With r²SCAN, we obtain for SrHfGeO5 in C2/c an elastic stiffness constant C11 of 169 GPa, an elastic stiffness constant C12 of 67.6 GPa, an elastic stiffness constant C13 of 56.8 GPa, an elastic stiffness constant C22 of 272 GPa, an elastic stiffness constant C23 of 82.5 GPa and an elastic stiffness constant C33 of 199 GPa.

Calculations on HgLaO2Cl in P21/m, no. 11 with r²SCAN yield a ΔE_hull of 23 meV per atom, an E_coh of 4.52 eV atom⁻¹, a volumetric mass density of 6.91 g cm⁻³ and a formation energy per atom including spin-orbit coupling of -2.250 eV atom⁻¹.

With r²SCAN, we obtain for Pt5Ni in P-62m, no. 189 a volumetric mass density of 19.3 g cm⁻³.

Calculations on Au2PdSc8 in C2/m, no. 12 with r²SCAN yield an electric field gradient Vzz at Pd of 3.38 ×10²¹ V/m², a (Vxx − Vyy)/Vzz at the Pd site of 0.97, a Pd NQCC (absolute value) of 53.9 MHz and a highest zero-field quadrupole resonance frequency of the Pd nuclei of 14.3 MHz.

With r2SCAN+rVV10, we obtain for RbAuHfTe3 in P21/m a mean atomic volume of 31 Å^3/atom.

Calculations on CoTeSe2 in C2/m, no. 12 with r²SCAN yield a minimum Co–Se interatomic distance of 2.38 angstrom and a minimum Te–Se interatomic distance of 2.78 angstrom.

With r2SCAN+rVV10, we obtain for C21H14BrNO in P-1 an electron effective mass of 5.60 m_e.

With r2SCAN+rVV10, we obtain for NbHTeSe in R3m, no. 160 a ΔE_hull of 6 meV per atom, an E_coh of 4.29 eV atom⁻¹, a volumetric mass density of 6.66 g cm⁻³ and a formation energy per atom including spin-orbit coupling of -0.711 eV atom⁻¹.